DFT results

formula	system	method	remark	log₁₀ of the equilibrium fractional surface coverage of the undissociated molecule at 250 °C, reactions excluded
OH-terminated amorphous SiO₂ (4.1 OH nm⁻²)	TiI4 adsorbed, 1.45 nm² supercell, gas pressure 10 Pa	transition-state theory on r2SCAN+rVV10	not checked against measurements; one patch of a glass that a learned potential made; the slab has a lower form	-7.6
pristine W(110)	tetrakis(ethylmethylamido)hafnium adsorbed on a full inhibitor layer of butanethiol (bound by BuSH → C4H9* + S* + ½ H2; 2.7 per nm²), less one molecule per cell,, 1.48 nm² supercell, gas pressure 10 Pa	transition-state theory on optB88-vdW//r2SCAN+rVV10	not checked against measurements; with estimated vibrations	-3.9
bare Ru(0001)	RuO4 adsorbed on a full inhibitor layer of 1,3-dimethylimidazol-2-ylidene (bound by IMe → C5H7N2* + ½ H2; 3.8 per nm²), 1.57 nm² cell, gas at 10 Pa	transition-state theory on optB88-vdW//r2SCAN+rVV10	not checked against measurements; the adsorbed precursor is ionized, so this holds only at about one per cell; with estimated vibrations	0.0
amorphous Si3N4 with 4.3 NH2 and 4.3 NH per nm²	tetrakis(dimethylamido)hafnium adsorbed on a full inhibitor layer of butyltrihydroxysilane (bound by Si(nBu)(OH)3 + NH2* → SiC4H11O3* + NH3; 3.4 per nm²), 1.16 nm² cell, gas at 10 Pa	transition-state theory on r2SCAN+rVV10	not checked against measurements; one patch of a glass that a learned potential made; the slab has a lower form; with estimated vibrations	-8.4